{"compound": "pristine Ir(111)", "system": "intact adsorbed MoOCl4, coverage 0.98 × 10¹⁴ cm⁻²", "method": "r²SCAN on r²SCAN+rVV10 geometries", "remark": "partly dissociated, with a bond stretched by over 18%; at best metastable, as a reacted form is lower", "Φ (with adsorbate) [eV]": 5.83}
{"compound": "pristine Ru(0001)", "system": "adsorbed atomic O, coverage 0.99 × 10¹⁴ cm⁻²", "method": "r²SCAN on r²SCAN+rVV10 geometries", "Φ (with adsorbate) [eV]": 5.09}
{"compound": "pristine Mo(110)", "system": "adsorbed product of the step Pt(MeCp)Me3 → Pt(MeCp)Me2* + Me*, coverage 0.89 × 10¹⁴ cm⁻²", "method": "r²SCAN on r²SCAN+rVV10 geometries", "remark": "the product may have lower forms", "Φ (with adsorbate) [eV]": 3.76}